Cs4KHg3F12 in Im-3m | DFT-r2SCAN | bulk modulus K: 44 GPa
body-centered cubic Rb | DFT-r2SCAN | bulk modulus K: 3 GPa [measured: bulk modulus 2.5 GPa (bcc)]
scandium zirconium iron silicide (ScZrFeSi2) in C2/m | DFT-r2SCAN | bulk modulus K: 127 GPa
La6As2TeS3 in C2/m | r²SCAN+rVV10 | bulk modulus K: 76 GPa
MgAg6In intermetallic in Amm2 | DFT-r2SCAN | bulk modulus K: 91 GPa
Hf5Co4Zn intermetallic in P4/mmm | DFT-r2SCAN | bulk modulus K: 144 GPa
Ba2Zn4In3Ga intermetallic in P-4m2 | DFT-r2SCAN | bulk modulus K: 47 GPa
Ba3LaAu4 intermetallic in P4/mmm | DFT-r2SCAN | bulk modulus K: 43 GPa
hafnium cobalt phosphide (HfCo6P4) in P-6m2 | DFT-r2SCAN | bulk modulus K: 227 GPa
Pd6SnBi2 in I4mm | DFT-r2SCAN | bulk modulus K: 103 GPa
Cu(AsF6)F in Imma | DFT-r2SCAN | bulk modulus K: 19 GPa
C15H6CuN7S in Pmn21 | r²SCAN+rVV10 | bulk modulus K: 17 GPa